Calculated properties

Formula, Symmetry, Method, Result
CaLa2Se4 (calcium lanthanum selenide), P2/m, r2SCAN+rVV10, stiffness coefficient c11 86.8 GPa; stiffness coefficient c12 23.8 GPa; stiffness coefficient c13 28.3 GPa; stiffness coefficient c22 86.3 GPa; stiffness coefficient c23 24.3 GPa; stiffness coefficient c33 53.8 GPa
Eu2MnH6 (europium manganese hydride), Fm-3m, DFT-r2SCAN, 1s orbital population per H atom (occupied states) 1.1; barycentre of the filled part of the H 1s band referenced to the valence band edge Ev -4.68 eV